Computed values

When the gas-phase dissociative ionization e⁻ + Pt(acac) → Pt⁺ + acac + 2 e⁻ (acac: acetylacetonato) is calculated with PBE0-D3(BJ)//ωB97X-D3(BJ) (remark: not checked against measurements; includes a large, rough spin-orbit shift), the 0 K thermochemical threshold energy is 11.84 eV.
We ran transition-state theory on optB88-vdW//r2SCAN+rVV10 on tricarbonyl(trimethylenemethane)ruthenium adsorbed on Cu₂O(100) with 5.6×10¹⁴ cm⁻² bridging OH (copper native oxide model) (cell footprint 1.43 nm², gas pressure set to 10 Pa) (remark: not checked against measurements) and found that its lg θ_eq for molecular adsorption at 250 °C, with no reactions considered is -6.7.
We ran r2SCAN+rVV10 on GeH4 adsorbed on bare Si0.5Ge0.5(100), with buckled dimers (p(2×2)) (coverage 0.82 per nm², intact) (remark: one random arrangement of the alloy) and found that its surface distortion energy is 0.09 eV, its adsorbate contribution to the deformation energy is 0.14 eV, its E_int between the deformed adsorbate and surface is -0.72 eV, its E_c^nl contribution to E_ads is -0.20 eV, its change in zero-point energy upon adsorption is 0.02 eV and its ω_max of the adsorbate (harmonic) is 2209 cm-1.
We ran vdW-DF2 on BH₃ on clean W(110) (molecular adsorption, coverage 0.88 nm⁻²) (remark: the same calculation in r2SCAN+rVV10 missed its lab check; counts from the monomer, though the vapour can be largely dimers) and found that its electronic adsorption energy ΔE_ads, exothermic negative is -2.12 eV.
We ran rev-vdW-DF2 on the reaction MoH2Cp2* + H* → MoH2(Cp)* + CpH* on Mo(110) (remark: this method missed its lab check; the saddle is only one stage's, and another may be higher; a lower minimum lies just before the saddle; DFT didn't follow the whole path; the top lies below the separated reactants or products) and found that its barrier height from the separately adsorbed reactants is -0.38 eV.
When an N vacancy near the interface of Si4O5N2 on Si(001) (1.0 Å into the amorphous Si4O5N2 from interface 2, at a site bonded to 3 Si) is calculated with TASK (remark: one site in one model; the defect moves or rebonds away from this site; the same calculation in HSE06 missed its lab check), the E(+1/0) − E_V, with E_V of Si is 0.16 eV.
When the gas-phase reaction e + CoClBr → CoBr + Cl⁺ + 2e is calculated with ωB97M-V//ωB97X-D3(BJ) (remark: not checked against measurements), the 0 K thermochemical threshold energy is 17.08 eV.
When polar orthorhombic Hf₀.₅Zr₀.₅O₂ (space group 29) with cation-site Sb at 6.25% and compensating O vacancies on 1.56% of the O sublattice (fully relaxed, one Hf₁₅Zr₁₅Sb₂O₆₃ SQS, uniform shift-across (SA) switching path through Pbcm, O passing through the cation planes) is calculated with LDA (remark: not checked against measurements), the polarisation switching barrier is 143.4 meV per formula unit, the energy offset of the reversed-polarization state from the starting state, without dopant migration is 1.0 meV per formula unit and the switched charge density along c divided by two (P_s) is 68.3 μC cm⁻².
When Ti-doped polar orthorhombic ZrO₂ (Pca2₁) with Ti on 6.25% of cation sites (-2% biaxially strained (001) film, disorder represented by a single Zr₃₀Ti₂O₆₄ SQS, concerted polarization flip along the tetragonal pathway) is calculated with HSE06 on r2SCAN+rVV10 geometries, the computed band gap (at the transition state) is 4.8 eV.
We ran r2SCAN ΔSCF on r2SCAN+rVV10 geometries on a C atom (in C5H9N2, which has no bond to the surface; bonded to H and 2 N) of reacted 1,3-dimethylimidazol-2-ylidene (turned into C5H9N2 (with H from the slab, with no bond to the surface)) on O-terminated TiN(111) (1 ML of O on the sites of the next N layer, with H on one third of the O atoms) (adsorbed at a surface density of 1.08 × 10¹⁴ per cm²) (remark: not checked against measurements; an idealized termination; other products may be lower) and found that its initial-state part of the C 1s shift (relative to C bonded to 2 N in gaseous IMe, after adding the adsorbate-free surface's work function) is 3.86 eV.
We ran a collision-limit estimate on PBE0-D3(BJ) on the gas-phase reaction Rh(EtCp)(CO)2 → Rh(EtCp)(CO) + CO (remark: not checked against measurements; a ground state's spin is unsure) and found that its upper-limit estimate of log10(k_∞ / s⁻¹) at T = 200 °C is -7.9, its upper-limit estimate of log10(k_∞ / s⁻¹) at T = 300 °C is -3.3 and its upper-limit estimate of log10(k_∞ / s⁻¹) at T = 400 °C is -0.1.
When the initial uptake of MoOF4 after the inhibitor bis(dimethylamino)dimethylsilane (100 Pa; a full layer wherever it stays) on bare TiN(100) versus amorphous SiO2 with 4.1 OH per nm² (precursor at 10 Pa) is calculated with transition-state theory on rev-vdW-DF2//r2SCAN+rVV10 (no better than guessing on published processes) (remark: this method missed its lab check on sticking probabilities; first steps on ideal surfaces, not a film's selectivity; one patch of a glass that a learned potential made; the slab has a lower form; this approach missed its lab check on selectivity), the log10 of the uptake rate ratio, TiN(100) versus SiO₂, 250 °C is 8.8.
When an O atom (bonded to 4 In at 2.15 to 2.22 Å) in amorphous oxide of In and Zn in the atomic ratio 2:1 (quenched structure 2, no defects) is calculated with r2SCAN with semicore states (remark: such values missed their lab check; a learned potential made the glass; the sign means little, as η is near 1), the electric quadrupole coupling constant C_Q of the O-17 nucleus is -1.92 MHz.
We ran PBEsol on HSE06 geometries on Zn on Si's site next to interstitial Cu in diamond cubic Si (space group Fd-3m) (charge +1, spin 1, about C3v symmetry, nucleus: Zn with 4 Si at 2.27 to 2.56 Å and 1 Cu at 2.34 Å, part of the defect, 2.55 Å from the atom with the most spin) (remark: the ground state is unsure; probably depends on the cell's size) and found that its eQV_zz/h (⁶⁷Zn) is -37.3 MHz and its integrated spin magnetization in the atom's Voronoi volume is 0.123 electrons.
When a surface Co atom (bonded to 9 Co, and to Cl of the adsorbate; 0.1 Å above the adsorbate-free surface's top heavy atom; one of 7 alike) beside the adsorbed product of the step MoOCl4 → MoOCl3* + Cl* on adsorbate-free Co(0001) (adsorbed at a surface density of 1.19 × 10¹⁴ per cm²) is calculated with PBEsol ΔSCF on r2SCAN+rVV10 geometries (remark: its lab check passed, but had no case like this; its calibration, in a metal, may not carry over; the product may have lower forms; about the mean of a spin-split line), the E_B(Co 2p3/2) (E_F = 0, calibrated to one experimental line) is 778.14 eV.
We ran r²SCAN on substitutional S on the Rh site at the Σ3 (112)[11̄0] symmetric tilt grain boundary of CsCl-type RhAl (segregation site: most open Rh, boundary area per solute atom = 0.87 nm²) (remark: not checked against measurements) and found that its segregation energy relative to a substitutional site in bulk RhAl (negative = favorable segregation) is -1.08 eV.
We ran r²SCAN on a Ga atom (bonded to 4 O; 3.16 Å from the defect) at an O vacancy (charge +2; the missing O was bonded to 1 In and 2 Ga; nearest metals Ga at 1.9 Å, Ga at 2.2 Å, In at 2.7 Å, Ga at 3.2 Å and Zn at 3.5 Å) in low-density a-InGaZnO₄ model with ρ = 5.24 g·cm⁻³ (remark: such values missed their lab check; a learned potential made the glass) and found that its C_Q(⁷¹Ga) is 12.4 MHz and its EFG asymmetry parameter η is 0.87.
When interstitial C (charge +1; spin moment 1 μB; 7.3 Å into the 4H-SiC from the interface; nearest its centre are C at 0.0 Å, C at 1.3 Å and Si at 1.8 Å) in a stack of SiO2 on 4H-SiC(11-20) is calculated with PBEsol on HSE06 geometries (remark: atoms' shifts narrowly missed their lab check; one small model of the interface), the change in initial-state C 1s binding energy caused by the defect at one atom 1.3 Å from its centre is 1.23 eV, the defect-induced initial-state Si 2p binding-energy shift averaged over 2 atoms 1.8 Å from the defect center is 0.47 eV, the defect-induced initial-state Si 2p binding-energy shift averaged over 2 atoms 2.6 Å from the defect center is 0.45 eV, the defect-induced initial-state C 1s binding-energy shift averaged over 2 atoms 2.7 Å from the defect center is 0.49 eV, the change in initial-state Si 2p binding energy caused by the defect at one atom 2.8 Å from its centre is 0.61 eV and the defect-induced initial-state C 1s binding-energy shift averaged over 2 atoms 2.8 Å from the defect center is 0.31 eV.
We ran transition-state theory on r2SCAN+rVV10 on one H2 molecule in densified amorphous SiO2 (remark: not checked against measurements; the glass is a bond-switching model; uncertain by an order of magnitude or more; a real film may be far more permeable) and found that its log10 permeability in mol/(m s Pa) at 25 °C (dilute-gas limit, median of 5 cells) is -27.0, its log10 permeability in mol/(m s Pa) at 200 °C (dilute-gas limit, median of 5 cells) is -21.9, its log10 permeability in mol/(m s Pa) at 400 °C (dilute-gas limit, median of 5 cells) is -19.2 and its log10 permeability in mol/(m s Pa) at 900 °C (dilute-gas limit, median of 5 cells) is -16.5.
When an ordinary bond between two As atoms in the near-interface region of Al₂O₃ on (001)-oriented, As-terminated In₀.₅Ga₀.₅As (1.2 Å into the In0.5Ga0.5As from interface 2, the lower As-terminated (001) face of In0.5Ga0.5As against Al2O3, total charge 0, reaction: As-As + H2O → As-OH + H-As) is calculated with HSE (remark: one path at one site in one model; an end point may not be fully relaxed; more than one step, with one saddle converged; the path dips below its start; not checked against measurements), the forward activation energy is 0.66 eV.
When Ti-doped polar orthorhombic HfO₂ (Pca2₁) with Ti on 6.25% of cation sites ((001) film, in-plane biaxial strain -3%, a single quasi-random Hf₃₀Ti₂O₆₄ configuration) is calculated with GGA-PBEsol (remark: not checked against measurements), the direction-averaged clamped-strain static permittivity is 21.6, the clamped out-of-plane dielectric constant of the film (static) is 22.4, the ε_∞ (mean) is 5.32, the static dielectric constant along the long a axis at fixed strain is 19.4, the ε_b at fixed strain (static) is 23.1 and the static dielectric tensor component ε_33 at fixed strain, with 3 along the polar axis c is 22.4.
We ran scalar-relativistic ωB97M-V on the isolated neutral Cl–As diatomic system (lowest potential curve found, separated-atom asymptote set to zero) (remark: not checked against measurements) and found that its interaction energy at a separation of 0.2 Å is 10483.1 eV, its interaction energy at a separation of 0.25 Å is 6445.6 eV, its interaction energy at a separation of 0.3 Å is 4167.4 eV, its interaction energy at a separation of 0.35 Å is 2836.1 eV, its interaction energy at a separation of 0.4 Å is 2022.6 eV and its interaction energy at a separation of 0.45 Å is 1493.1 eV.
When gaseous CoCp (name: (cyclopentadienyl)cobalt) is calculated with PBE0-D3(BJ)//ωB97X-D3(BJ), the vertical ionisation energy (VIE) is 6.61 eV and the ionization energy (adiabatic) is 6.64 eV.
When an excess Cu atom in non-crystalline Zn₂SiO₄ (ground-state site in each structural model, averaged over models) is calculated with HSE06 on r2SCAN geometries (remark: not checked against measurements; a learned potential made the glass), the double donor level (+2/+1) above E_v is 2.14 eV.